First-principles data

InAgB2C2 (space group P-3m1, no. 164) (at a pressure of 3 GPa) was studied in LDA+SOC, where its electronic density of states near the Fermi level (within about 0.2 eV) equals 0.188 states/eV per atom.